[PBE0-D3(BJ)/SMD//B3LYP-D4] aqueous-phase Si–N bond scission by F⁻/NH4⁺ in the SiN_x model cluster Si(NH2)F2-N(SiH3)2, 1 M pre-complexed etchant, +3 explicit H2O, associative route (remark: this method missed its lab check; probably overstates the barrier, as another protonated group would leave first; counts from a minimum that may not be reached; ωB97M-V's Si-N barriers are far below those from measured etch rates): Gibbs energy barrier at 25 °C (largest rise from the reactants or any minimum reached first, even off the path) = 45.6 kJ/mol, log10 of the Eyring rate per bond in s⁻¹ (25 °C, 1 mol/L of preassociated etchant) = 4.8
[PBE0-D3(BJ)//ωB97X-D3(BJ)] Co(tmeda)Cl2 + OH → Co(CH3N(CH2)CH2CH2N(CH3)CH3)Cl2 + H2O (gas-phase abstraction), tmeda: tetramethylethylenediamine (remark: the same calculation in ωB97M-V missed its lab check on activation energies; spin-contaminated; a far lower saddle may exist): activation enthalpy at 298 K (from separated reactants, triplet path) = -56.2 kJ/mol
[RPBE + harmonic transition-state theory on rescaled rev-vdW-DF2 geometries and vibrations] O diffusion into the Si/Ti-terminated TiSi(210) surface, axes b < c < a, the most weakly bound atom of an adsorbed layer of 10.3 O atoms/nm² (10 per cell), with the others left on the surface, from its most stable site on the surface to that up to 2.15 Å deep (remark: not checked against measurements): log10 of the rate constant in s⁻¹ (200 °C) = 6.0, log10 of the rate constant in s⁻¹ (300 °C) = 7.3, log10 of the rate constant in s⁻¹ (400 °C) = 8.1
[r²SCAN molecular dynamics] F/W(110) at a coverage of 4.7 atoms/nm², recoil ejection of WF from the surface, collective kick of the WF unit (shared ligands in) along the surface normal, outward, 10 W–W, 1 W–F and 1 F–W bonds to the surface, W at −1.52 Å relative to the highest atom, 0.85 nm² cell, 0 K, one 11.75 eV trajectory: force pulling the WF back (at 175.04 fs) = 1.36 eV/Å, force pulling the WF back (at 233.88 fs) = 0.55 eV/Å
[r²SCAN+rVV10] hexafluoro-1,3-butadiene adsorbed on clean Al(111), molecular adsorbate, areal density 0.91 nm⁻² (remark: at best metastable, as a reacted form is lower in r2SCAN+rVV10): work function change on adsorption = 0.93 eV
[HSE06//r²SCAN+rVV10] HCl/hydroxylated Y2O3(111) (bixbyite, 3.1 HCl per nm² adsorbed on a surface with 3.1 bridging OH per nm²), removal of one surface atom as YCl3(g), in-plane supercell area: 1.94 nm2 (remark: not checked against measurements; a rebuilt layer, which a real surface needn't reach; an upper bound): removal energy (at the easiest site found, with any ligands taken from the surface) = 6.88 eV
[LC-ωPBE-D3(BJ)/SMD//B3LYP-D4] F⁻-induced Zr–O bond scission in the ZrO2 model cluster Zr(OH)F2-OZr(OH)3 in water, 1 M etchant, 3 more waters treated explicitly, bond from the metal to the incoming group forms first (remark: this method missed its lab check; the metal has fewer neighbors than in many solids, so may react far more easily than its film; the metal may hold too few waters; ωB97M-V's barriers on metals are below measured ones; forms with a further bridge, which can be much lower, were left out): Gibbs energy barrier at 25 °C (largest rise from the reactants or any minimum reached first) = 66.4 kJ/mol, log10 of the Eyring rate per bond in s⁻¹ (25 °C, 1 mol/L of etchant) = 1.2
[r²SCAN+rVV10] LaF3(0001) surface, reaction La(OH)* + F* + H2O(g) → La(OH)2* + HF(g) at a top La atom (originally bonded to 9 F), in-plane supercell area: 1.33 nm2 (remark: not checked against measurements): reaction energy of the ligand's uptake = 0.61 eV
[HSE06 on r²SCAN+rVV10 geometries] a free-standing (100) film of 3 cation layers cut from polar orthorhombic (Pca21) Hf0.5Zr0.5O2, polar axis c, Hf and Zr in alternate planes, bare (remark: not checked against measurements; it may have no barrier to the lower form; only metastable; the k-mesh can miss a band edge): electron affinity (from the bulk band edge, polarization's positive face) = 2.81 eV, electron affinity (from the bulk band edge, polarization's negative face) = 2.95 eV
[binary-encounter-Bethe (BEB) theory on Hartree-Fock orbitals with an ωB97M-V threshold] gaseous PdF(acac), name: (acetylacetonato)fluoropalladium (remark: not checked against measurements): total electron-impact ionization cross section at 70 eV = 18.0 Å², total electron-impact ionization cross section at 100 eV = 18.4 Å², total electron-impact ionization cross section at 200 eV = 15.7 Å², total electron-impact ionization cross section at 500 eV = 9.78 Å², total electron-impact ionization cross section at 1000 eV = 6.08 Å²
[PBEsol on HSE06 geometries] cubic C (carbon) (Fd-3m, cubic), S(C)–Si(C) complex, charge -1, spin 1/2, about Cs symmetry, nucleus: S with 3 C at 1.72 to 1.97 Å and 1 Si at 1.93 Å, part of the defect, 1.97 Å from the atom with the most spin (remark: the isotropic part lacks core polarization): isotropic ³³S hyperfine coupling a = 133 MHz, axial ³³S hyperfine coupling b (A∥ = a + 2b) = 20.5 MHz
[DFT (r2SCAN)] O vacancy with added NH near the interface of SiO2 on the polar faces of GaN, a-SiO2/GaN(0001) Ga-face, interface 1, 0.7 Å into the a-SiO2 (remark: one site in one model; one charge is only metastable; the same calculation in HSE06 missed its lab check): transition level above valence band of GaN (+2/+1) = -0.72 eV, transition level above valence band of GaN (+1/0) = -0.30 eV
[DFT (r2SCAN)] Ti occupying a Si site at the coincidence-site-lattice Σ5 (310)[001] symmetric tilt boundary in fluorite CoSi2, area per solute atom of 0.89 nm² (remark: not checked against measurements; the solute relaxes over 1 Å off that site): segregation energy from a substitutional site in bulk CoSi2 (negative if bound) (most stable site) = -1.39 eV
[HSE06 on r²SCAN+rVV10 geometries] (Zn, Hf) co-doped layered hexagonal AlN with 16.7% Zn and 16.7% Hf on the cation sites, layers held flat, wz (0001) in-plane lattice, ε_∥ = +3%, 1 SQS, Al32Zn8Hf8N48 (remark: not checked against measurements): energy relative to the wurtzite film = 154.4 meV per formula unit
[harmonic transition-state theory on RPBE//rev-vdW-DF2] the reaction SiH3N(CH3)2* → N(CH3)2* + SiH3* on Ni/Si-terminated NiSi(111) precovered with 1.9 acac per nm², 1.54 nm² cell, acac: acetylacetonate (remark: no saddle, and the path may rise further; may be too fast, as any rise to the separated fragments isn't counted): log10 of the reaction probability per collision from the gas (300 °C, if the layer doesn't block it) = -16.2
[RPBE on rescaled r²SCAN geometries] trigonal Pd2Al3 (P-3m1, trigonal), suspended 0.98 nm diameter [2-1-10]-oriented nanowire, 20-atom Al12Pd8 repeat unit, axial transport at 300 K (remark: not checked against measurements): ballistic conductance = 7.76 G₀, ballistic conductance per cross-sectional area = 0.775 ×10¹⁵ S/m², ratio to the bulk's ballistic conductance per area = 1.42, ratio to the bulk's conductivity (at the same constant relaxation time) = 1.16
[PBE0-D3(BJ)//ωB97X-D3(BJ)] NbF5⁺ + pyridine + 2 e⁻ channel of gas-phase electron-impact ionization of NbF5(py), py: pyridine (remark: not checked against measurements): thermochemical threshold energy at 0 K = 14.39 eV
[r²SCAN with semicore states] amorphous oxide with a metal composition of In:Ga:Zn = 3:2:1, Zn atom (bonded to 5 O at 1.96 to 2.27 Å), pristine, quenched model 3 (remark: such values missed their lab check; a learned potential made the glass): quadrupole coupling C_Q of ⁶⁷Zn = -20.4 MHz
[HSE06-D3(BJ)//r²SCAN+rVV10] bare β-Ga2O3(010), reaction GaCl3* + CH3CN(g) → GaCl3(CH3CN)* at a top Ga atom (originally bonded to 3 O), 1.37 nm² cell (remark: not checked against measurements; a state may be metastable; the surface is metastable, as it has a lower form): reaction energy of the ligand's uptake = -0.28 eV
[PBEsol + non-self-consistent spin-orbit coupling on rescaled r²SCAN geometries] hexagonal Al3Ir (P63/mmc, hexagonal), freestanding (10-10) thin film (t = 1.2 nm), 10-atomic-layer slab, Al termination on both surfaces, 300 K, current ∥ [0001] (remark: not checked against measurements; partly reconstructed from the ideal cut): ballistic conductance per width = 2.39 G₀/nm, ballistic conductance per cross-sectional area = 0.154 ×10¹⁵ S/m², ratio to the bulk's ballistic conductance per area = 0.407, ratio to the bulk's conductivity (at the same constant relaxation time) = 0.179
[HSE06 (partly with r²SCAN force constants) + T-matrix] 4H-silicon carbide (P63mc, hexagonal), Mg(i) center, 4H, q = +2 (remark: not checked against measurements; the defect's scattering is probably a little low; a charged defect's resonance can depend on the cell's size; from a small supercell, whose images affect the defect strongly): lowest resonant phonon-scattering frequency (sharp or broad, from the scattering phase shifts) = 8.4 THz
[r²SCAN on r²SCAN+rVV10 geometries] amorphous HfO2 surface with OH at an areal density of 6.7 nm⁻², C atom (bonded to N and 3 C) of intact adsorbed tBuNH2, adsorption density 0.84 nm⁻² (remark: one small patch, and a learned potential made the glass): Bader charge of C (ground state) = 0.36 e, Bader charge of C (with the core hole, counting its charge) = -0.72 e, adsorbate's gain of Bader electrons with the core hole (which overstates the charge transfer) = 0.11
[r²SCAN+rVV10//rev-vdW-DF2] SiH2CH3 adsorbed on a MnP-type RhSi(011) slab (axes b < a < c), Si-terminated and precovered with 20.2 Rh per nm², periodic surface cell of 1.58 square nanometres (remark: the same calculation in rev-vdW-DF2 missed its lab check on clean surfaces): formation energy (against CH4(g), SiH4(g) and H2(g)) = -2.88 eV, change in adsorption energy from the clean surface (positive if weaker) = -1.74 eV
[CCSD(T)//ωB97X-D3(BJ)] the gas-phase ion-pair formation e⁻ + AsH2(NMe2) → AsH2⁻ + NMe2⁺ (rearranged) + e⁻ (remark: not checked against measurements): thermochemical threshold energy at 0 K = 6.81 eV